cassiterite (SnO2), Ga replacing Sn (Ga_Sn) / HSE06 / shortest Ga–O separation, defect charge +1 1.86 angstrom / off-center distance of the Ga dopant, charge state +1 0.34 angstrom / shortest Ga–O separation, defect charge 0 1.91 angstrom / off-center distance of the Ga dopant, charge state 0 0.18 angstrom / shortest Ga–O separation, defect charge -1 2.02 angstrom / off-center distance of the Ga dopant, charge state -1 0.00 angstrom
the reaction CH2N* → HCN* + H* on Si-terminated tetragonal WSi2(112) / harmonic transition-state theory on optB88-vdW//rev-vdW-DF2 (remark: the same calculation in rev-vdW-DF2 missed its lab check on barriers; the surface itself rearranges; the barrier may be too low, as DFT didn't follow the whole path) / log10(k_rev/s⁻¹) at 300 °C, per site at unit coverages 3.6
bare TiN(100) surface, surface Ti atom (bonded to 5 N, and to Pt of the adsorbate; 0.2 Å above the adsorbate-free surface's top heavy atom) beside intact adsorbed Pt(MeCp)Me3, adsorbed at a surface density of 0.86 × 10¹⁴ per cm² / r2SCAN on r2SCAN+rVV10 geometries (remark: partly dissociated, with a bond stretched by over 18%) / Bader charge on Ti in the ground state 1.89 e / Bader charge on core-ionised Ti, counting the hole's positive charge 1.52 e
wurtzite CdS, C interstitial (C_i) / r2SCAN+rVV10 with HSE06 band edges (remark: a lower state may be missing) / no-phonon line energy for hole trapping by the defect in charge state 0 1.41 eV / d_FC (hole capture, initial charge state 0) 0.53 eV / average phonon energy for hole capture in charge state 0 54 meV / classical barrier for nonradiative hole capture in charge state 0 0.37 eV / full width at half maximum of the emission band at 300 K for hole capture at charge 0 0.45 eV
reactant complex of the gas-phase reaction MoH2Cp2 + Si(OSiH3)3 → MoHCp2 + SiH(OSiH3)3, doublet; second reactant: a molecular model of an E′ centre, which is a threefold Si with an unpaired electron; surface modeled: silica / ωB97M-V//ωB97X-D3(BJ) (remark: not checked against measurements) / ΔH(298 K) relative to separated reactants -164.9 kJ mol⁻¹
tungsten film strained to the in-plane lattice constant of monolayer WSe2 / GGA-PBEsol (remark: the same calculation in r2SCAN+rVV10 missed its lab check on wetting; a form with a torn or sheared substrate is lower) / formation energy per atom of monolayer 1 relative to the unstrained bulk metal (negative = wetting) 4.41 eV / ΔE per atom for adding monolayer 2 from unstrained bulk metal -0.84 eV / excess surface energy of the monolayer-covered substrate over the bare substrate, bulk-metal reference 7.62 J/m^2 / E_b(1 ML) = (E_slab + N E_atom − E_ML/slab)/N 4.73 eV
O-deficient, Y-doped monoclinic HfO2 (P21/c), 6.25% of cation sites holding Y and 1.56% of O sites empty for charge neutrality, zero stress, one Hf30Y2O63 special quasirandom structure (SQS) / GGA-PBEsol (remark: not checked against measurements) / calculated band gap E_g (counting any defect levels) 3.57 eV
β-Si3N4(0001) with 6.0 OH and 6.0 NH per nm², reaction OH* + BuSH → SBu* + H2O (BuSH = butanethiol), 1.50 nm² cell, gas at 10 Pa / transition-state theory on ωB97M-V//r2SCAN+rVV10 (remark: not checked against measurements; the slab has a lower form) / Arrhenius desorption energy E_des of the gaseous product, T = 250 °C 0.33 eV / decadic logarithm of the rate constant for release of the gaseous product from the surface in s⁻¹ at 250 °C 12.9